Simulation summary

Crystal & Space group & Case & Theory & Result \\
\hline
Hf3ZrSe8 & Pmm2 & - & GGA-PBE & computed VBM–CBM gap 0.20 eV \\
molybdenum disulphide (MoS2) & - & 2D form, uniaxial strain ε_xx = +0.5%, x ∥ shortest lattice vector & GGA-PBEsol & electron band mass 0.44 m0 \\